DFT results

rev-vdW-DF2 gives Ta(NH₃)Cl₃ adsorbed on the nitrogen-terminated (101̄1) face of epsilon-phase TaN a shortest Ta–N bond length between adsorbate and surface of 2.10 Å, a shortest bond between an Ta atom of the adsorbate and an Ta atom of the surface of 2.60 Å, a shortest Cl–Ta bond length between adsorbate and surface of 2.56 Å, a maximum Ta–Cl bond distance in the adsorbate of 2.73 Å, a d(Ta–N) in the adsorbate of 2.32 Å and a maximum N–H bond distance in the adsorbate of 1.03 Å.